Calculations on Fr3MoF8 (space group I-42m, No. 121) with r²SCAN+U yield an electron DOS effective mass of 2.2 m0, a N_C (300 K) of 8.1e+19 cm⁻³, an E(next same-spin CB) − E(lowest CB) of 0.63 eV, an opposite-spin CB edge relative to the overall CB minimum of 0.41 eV, a hole effective mass of 19 m0 and a valence band DOS mass of 12 m0.